| compound | space group | case | theory | remark | result | measured |
|---|---|---|---|---|---|---|
| trigonal HgMnTe2 | #156 | - | PET-OMat-S (machine-learned potential) | not the ground state | C44 9.88 GPa; Hill-averaged Poisson ratio 0.349; vL (polycrystal) 2.852 km s⁻¹; speed of sound (shear waves, polycrystal) 1.375 km s⁻¹; Debye temperature (elastic) 141.7 K | - |
| orthorhombic TiRh5 | #65 | - | MACE-MPA-0 (machine-learned potential) | - | cell volume per atom 14 Å3/atom | - |
| tetragonal AuCu2GaS4 | #121 | biaxial ε∥ = -1%, (001) plane | r²SCAN | - | reflectivity R(λ = 589 nm) 2.324 %; optical constant n at 589 nm 1.084; imaginary part of the refractive index at 589 nm 0.310; optical constant n at 193 nm 2.142; imaginary part of the refractive index at 193 nm 1.427 | - |
| rhombohedral Ta3Mo5 | #155 | - | LAK | doubtful: it includes the strain energy of another functional's geometry | E_form 0.0 eV atom⁻¹ | - |
| cubic MnIrCoSn | #216 | - | GGA-PBEsol | - | average DOS within approximately ±0.2 eV of the Fermi level 0.272 states/eV per atom; average vF 6.038 10⁵ m/s; spin polarization around the Fermi energy 88.15 %; largest local magnetic moment (spin contribution) 3.406 Bohr magnetons | - |
| monoclinic Ti3Se5 | #15 | uniaxially strained by +1.2% along [010] | r²SCAN | - | longest Se–neighbour distance in the first coordination sphere 2.669 Å; average lateral strain -0.289 % | - |
| Ta3WTi2C6 | P-3m1 | +0.5% uniaxial strain along [11-20] | vdW-DF3-opt1 | - | average DOS within approximately ±0.4 eV of the Fermi level 0.332 states/eV per atom; strain energy Es 0.403 meV atom⁻¹; uniaxial stress (tension positive) 2.393 GPa | - |
| orthorhombic ordered Zn0.25Cd0.75Se0.25Te0.75 | #38 | - | PET-MAD-S 1.6 (machine-learned potential) | - | compression modulus 42 GPa | - |
| monoclinic LaYTa2O8 | #3 | - | r²SCAN | - | cell volume per atom 13 Å3/atom | - |
| monoclinic C4H9NO4Se | #7 | under an applied pressure of 4 GPa | r2SCAN+D3(BJ) | - | calculated band gap Eg 3.9 eV | - |
| zinc-blende CdS | #216 | - | GGA-PBEsol | - | electron effective mass m* 0.11 m0 | CdS (hexagonal, P63mc): electron mass 0.21 m_e |
| NiCu6Al7 | P2/m | - | MACE-MPA-0 (machine-learned potential) | doubtful: it relaxed to a cell whose proportions differ from the given one's by over 8%; without LO-TO splitting | highest phonon wavenumber at q = 0 (without LO–TO splitting) 322 cm-1 | - |